Task: estimate the OFR2 result for Rb2RuI6 (Fm-3m).
Answer: magnetization M 0.2 μ_B/atom